Calculated properties

- Zn2SeS [P3m1, #156], holes: r2SCAN + spin-orbit coupling S at carrier concentration 1e+18 cm⁻³ and T = 900 K 656 μV/K, S at carrier concentration 1e+19 cm⁻³ and T = 900 K 459 μV/K, S at carrier concentration 1e+20 cm⁻³ and T = 900 K 272 μV/K, S at carrier concentration 1e+21 cm⁻³ and T = 900 K 123 μV/K